bcc Cr(110), 8.0 Å film by GGA-PBEsol (remark: doubtful) -> density of states within about 0.2 eV of the Fermi level 1.057 states/eV per atom